Simulation summary

Q: What does r2SCAN+rVV10 give for monoclinic NaTlPbO2 (space group P21/m)?
A: The bulk modulus is 36 GPa.

Task: estimate the r2SCAN meta-GGA result for cubic MoCo2Be20 (space group Fd-3m).
Answer: shear modulus 144 GPa and Young's modulus 327 GPa

Task: estimate the HSE06 hybrid DFT result for trigonal LiTlTeCl6 (space group P312).
Answer: computed least direct gap 3.35 eV

Q: What does DFT (PBE) give for tetragonal Hg2AlF4 (space group I4/mmm)?
A: The formation energy is -2.27 eV/atom.

Q: What does DFT (PBE) give for hexagonal TmRhIn (space group P-62m) (remark: 4f moments left out)?
A: The net magnetic moment is 0.00 μB/atom.

Q: What does r2SCAN meta-GGA give for tetragonal WBeB (space group P4/nmm)?
A: The volume is 9.4 Å³/atom.

Q: What does r2SCAN meta-GGA give for orthorhombic Sr2CdP2 (space group Cmc21)?
A: The volume is 27.1 Å³/atom.

Q: What does r2SCAN+U give for Cs5Co2O7 (space group Fmm2)?
A: The density is 4.30 g/cm³.

Q: What does r2SCAN meta-GGA give for triclinic Ca2Mn3Si5N10 (space group P1)?
A: The volume is 11.3 Å³/atom.

Q: What does DFT (PBE) give for cubic Ti4Fe9Ga3 (space group Pm-3m)?
A: The largest atomic moment is 2.26 μB, the magnetisation is 0.00 T, the size of the spin polarisation at Fermi level is 0.0 % and the lead of parallel spins over the best other order is -105.7 meV per magnetic atom.

Q: What does r2SCAN meta-GGA give for tetragonal La2Ni5C3 (space group P4/mbm) (spin-unpolarized)?
A: The computed band gap is 0.00 eV.

Task: estimate the DFT (PBE) result for monoclinic RbLuTiO4 (space group P21/m).
Answer: net magnetic moment 0.00 μB/atom